Simulation summary

rhodium silicide (space group Pnma, #62), point defect v_Si
functional: PBEsol + defect scattering theory
remark: not checked against measurements; only the initial slope, as a whole at.% may add far less
Δρ0,avg/c in the dilute limit: 287 μΩ cm per at.%

hafnium nitride (space group Fm-3m, #225), hafnium vacancy diffusion, self-diffusion
functional: r²SCAN
remark: not checked against measurements; activation energies built on it missed their lab check
barrier to long-range 3D migration: 4.74 eV

Rh2Si (space group Pnma, #62), point defect v_Si
functional: PBEsol + dilute-defect thermodynamics with r2SCAN vibrations
remark: the same calculation in r2SCAN missed its lab check on diffusion in compounds
log10 ceq (per lattice site) at 400 °C, stoichiometric composition: -13.1
log10 of the equilibrium defect concentration per lattice site at 400 °C with 0.2 at.% excess Rh: -7.2
log10 of the equilibrium defect concentration per lattice site at 400 °C with 0.2 at.% excess Si: -22.9

gas-phase reaction RhCp(cod) + H2 → RhH(cod) + CpH, cod: 1,5-cyclooctadiene
functional: transition-state theory on ωB97M-V//PBE0-D3(BJ)
remark: not checked against measurements; the saddle lies below the separated products; oxidative addition wasn't searched
log10 of the reaction frequency per molecule (s⁻¹) in 100 Pa of co-reactant at 200 °C: -14.1
log10 of the reaction frequency per molecule (s⁻¹) in 100 Pa of co-reactant at 300 °C: -11.0
log10 of the reaction frequency per molecule (s⁻¹) in 100 Pa of co-reactant at 400 °C: -8.8

InGaZnO4 in the amorphous phase, O atom (bonded to 2 Ga and 1 Zn at 1.84 to 1.98 Å) (the lower in coupling of 2 such), defect-free, quenched sample 7
functional: HSE06 on r2SCAN geometries
remark: such values missed their lab check; a learned potential made the glass; the sign means little, as η is near 1
¹⁷O quadrupole coupling C_Q (eQV_zz/h): 5.23 MHz

a-Al2O3 with a surface OH coverage of 7.2 per nm², H2 adsorbed on a full inhibitor layer of trichloro(propyl)silane (bound by Si(nPr)Cl3 + H* → SiC3H7Cl2* + HCl; 2.7 per nm²), 1.11 nm² cell
functional: transition-state theory on HSE06-D3(BJ)//r2SCAN+rVV10
remark: r2SCAN+rVV10 missed its lab check on layers' densities and losses; one patch of a glass that a learned potential made; the slab has a lower form
Arrhenius activation energy for molecular desorption (250 °C): 0.04 eV
base-10 logarithm of the rate constant for desorption of the intact molecule in s⁻¹ at 150 °C: 12.2
base-10 logarithm of the rate constant for desorption of the intact molecule in s⁻¹ at 250 °C: 12.3
base-10 logarithm of the rate constant for desorption of the intact molecule in s⁻¹ at 350 °C: 12.4
base-10 logarithm of the rate constant for desorption of the intact molecule in s⁻¹ at 450 °C: 12.4

AlMe2Cl adsorbed on α-quartz SiO2(0001) with 9.7 geminal silanols per nm², coverage 0.70 per nm², intact
functional: RPBE-D3//r2SCAN+rVV10
remark: the same calculation in r2SCAN+rVV10 missed its lab check; counts from the monomer, though the vapour can be largely dimers
Ead (negative values indicate attraction to the surface): -0.99 eV

polar orthorhombic (Pca21) ZrO2 with La on 6.25% of the cation sites and Nb on 6.25% of the cation sites, (001) film at -2% biaxial strain, one quasi-random Zr28La2Nb2O64 cell
functional: LDA
remark: not checked against measurements
εr^S (static, mean): 26.6
through-thickness static dielectric constant at fixed strain: 30.5
mean high-frequency relative permittivity: 5.60
static relative permittivity εr along the long axis a at constant strain: 21.6
static relative permittivity εr along the b axis at constant strain: 27.8
εc at fixed strain (static, polar axis): 30.5

Si2Cl6 adsorbed on the bare (110) facet of W, coverage 0.88 per nm², intact
functional: r2SCAN+rVV10
remark: at best metastable, as a reacted form is lower in r2SCAN+rVV10
shortest interfacial Cl-W bond, adsorbate Cl to substrate W: 2.78 Å
largest change in Si–Cl bond distance upon adsorption: 0.034 Å
maximum adsorption-induced Si–Si bond length change: 0.005 Å

amorphous Al2SiO5, reaction Al-O + H2O → Al-OH + H-O of one molecule with one Al-O bond, at one 1.7 Å bond picked for a low transition state and for a low product, with the attacked Al bonded to 4 O, and the leaving O to 2 Al at an angle of 126° to the bond, with the molecule beside it, before it reacts
functional: r2SCAN+rVV10
remark: a learned potential made the glass; other bonds change too
Bader atomic charge Q of the attacked aluminum centre: 2.48 e
Bader charge on the leaving O atom: -1.60 e
QTAIM charge of the molecule's O atom: -1.40 e
q_Bader(transferred H): 0.68 e

Cu on Ru's site in amorphous Ru46W28N26, mean over sites
functional: PBEsol on r2SCAN geometries
remark: not checked against measurements; a learned potential made the glass; only 2 sites gave a value; sites were chosen for an easy hop of the host's atom
vacancy binding energy, Eb, with a neighbouring Ru vacancy (positive if attractive): 0.25 eV

gallium nitride, point defect F_N, in the growth that favours it most, with chemical potentials relative to the elements of -3.88 eV for F and -1.3 eV for N
functional: r2SCAN with HSE06 band edges
remark: not checked against measurements
defect formation energy ΔHD,q (q = +2, EF = EV): -2.18 eV
defect formation energy ΔHD,q (q = 0, EF = EV): 3.13 eV
defect formation energy E^f for a mid-gap Fermi level: 1.03 eV